Cr3SnO8 (C2/m, #12) ((001) in-plane biaxial strain of +1.5%) was studied in MACE-MPA-0 (machine-learned potential), where its energy relative to the unstrained cell equals 3.266 meV/atom and its mean in-plane stress, positive in tension equals 3.245 GPa.
Within PBEsol, Au3Ag2In2Bi3 (C2/m) (+3% shear strain between [100] and [010]) is found to have an energy relative to the unstrained cell of 1.415 meV/atom and a shear stress of 0.565 GPa.
ordered KCl0.5Br0.5 (R-3m, #166) ((0001) in-plane biaxial strain of -3%) was studied in r²SCAN+rVV10, where its energy relative to the unstrained cell equals 5.109 meV/atom and its mean in-plane stress, positive in tension equals -0.804 GPa.
Au2ClBr (I41md) (-3.6% biaxial strain in the (001) plane) was studied in SevenNet-0+D3(BJ) (machine-learned potential), where its energy relative to the unstrained cell equals 5.984 meV/atom and its mean in-plane stress, positive in tension equals -0.909 GPa.
Within LDA, a two-dimensional crystal of WPI (isotropic in-plane strain of +1.5%) is found to have an energy relative to the unstrained cell of 5.191 meV/atom and a mean in-plane stress, positive in tension of 1.637 N/m.
CdHgSSe (R3m, #160) ((0001) in-plane biaxial strain of -3%) was studied in PBEsol, where its energy relative to the unstrained cell equals 14.41 meV/atom and its mean in-plane stress, positive in tension equals -2.781 GPa.
SnGeSi2O8 (Cmmm, #65) ((001) in-plane biaxial strain of +1.6%) was studied in rigid-ion Morse (force field), where its energy relative to the unstrained cell equals 7.101 meV/atom and its mean in-plane stress, positive in tension equals 7.260 GPa.
Ni3AgAl4 (Cmmm, #65) ((001) in-plane biaxial strain of +0.75%) was studied in PBEsol (remark: doubtful), where its energy relative to the unstrained cell equals 0.786 meV/atom.
Cd2SeTe (P3m1) (+1.5% biaxial strain in the (0001) plane) was studied in bond-order (force field), where its energy relative to the unstrained cell equals 3.670 meV/atom and its mean in-plane stress, positive in tension equals 1.232 GPa.
Within PBEsol, Zr3Ga2 (P4/mbm, #127) ((001) in-plane biaxial strain of -1.5%) (remark: doubtful) is found to have an energy relative to the unstrained cell of 5.574 meV/atom.
HfZrGeSiO8 (I-4) (-2.4% uniaxial strain along [001], other dimensions held) was studied in PET-MAD-S 1.6 (machine-learned potential), where its energy relative to the unstrained cell equals 6.545 meV/atom and its uniaxial stress, positive in tension equals -9.038 GPa.
ordered AlAs0.5Sb0.5 (R3m, #160) (uniaxially strained by -2% along [11-20]) was studied in PET-MAD-S 1.6 (machine-learned potential), where its energy relative to the unstrained cell equals 2.820 meV/atom and its uniaxial stress, positive in tension equals -1.701 GPa.
Cd2ZnSeTe2 (P3m1, #156) (biaxially strained by +1.6% in the (10-10) plane, cell otherwise fixed) was studied in Stillinger-Weber (force field), where its energy relative to the unstrained cell equals 5.199 meV/atom and its mean in-plane stress, positive in tension equals 1.706 GPa.
RbNb2O5 (Cmmm, #65) ((001) in-plane biaxial strain of -2.25%) was studied in PET-MAD-S 1.6 (machine-learned potential), where its energy relative to the unstrained cell equals 16.57 meV/atom and its mean in-plane stress, positive in tension equals -9.700 GPa.
Sr2AsF (P4/mmm, #123) ((001) in-plane biaxial strain of -3%) was studied in r2SCAN, where its energy relative to the unstrained cell equals 24.58 meV/atom and its mean in-plane stress, positive in tension equals -5.120 GPa.
Within PBE, Ca3WO6 (P2_1/c, #14) ((001) in-plane biaxial strain of +0.8%) is found to have an energy relative to the unstrained cell of 1.105 meV/atom and a mean in-plane stress, positive in tension of 1.918 GPa.
ScTaB4 (Pmmm, #47) ((001) in-plane biaxial strain of -1.5%) was studied in PET-OMAD-S (machine-learned potential), where its energy relative to the unstrained cell equals 7.382 meV/atom and its mean in-plane stress, positive in tension equals -8.946 GPa.
Within Stillinger-Weber (force field), Cd3TeS2 (Cmc21) (+3.6% uniaxial strain along [100], other dimensions held) is found to have an energy relative to the unstrained cell of 10.52 meV/atom and a uniaxial stress, positive in tension of 3.307 GPa.
SiC (P6_3/mmc, #194) (uniaxially strained by -2% along [11-20]) was studied in non-SCC DFTB (tight binding), where its energy relative to the unstrained cell equals 5.605 meV/atom and its uniaxial stress, positive in tension equals -7.543 GPa.
CaMg2Bi2 (P-3m1, #164) ((0001) in-plane biaxial strain of +0.5%) was studied in PET-OMAD-S (machine-learned potential), where its energy relative to the unstrained cell equals 0.354 meV/atom and its mean in-plane stress, positive in tension equals 0.382 GPa.
Within PBEsol, GeSi5 (C2/m, #12) (uniaxially strained by -1% along [010]) is found to have an energy relative to the unstrained cell of 0.991 meV/atom and a uniaxial stress, positive in tension of -1.556 GPa.
BC8 Si ((001) in-plane biaxial strain of -1.5%) was studied in EDIP (force field), where its energy relative to the unstrained cell equals 1.620 meV/atom and its mean in-plane stress, positive in tension equals -0.966 GPa.
Within LDA, InGaSe2 (R3m) (+3.6% uniaxial strain along [11-20]) is found to have an energy relative to the unstrained cell of 6.916 meV/atom and a uniaxial stress, positive in tension of 2.296 GPa.
Within PET-OMAD-S (machine-learned potential), MgZn3O4 (I-42m) (+1.5% biaxial strain in the (001) plane, other dimensions held) is found to have an energy relative to the unstrained cell of 4.614 meV/atom and a mean in-plane stress, positive in tension of 4.036 GPa.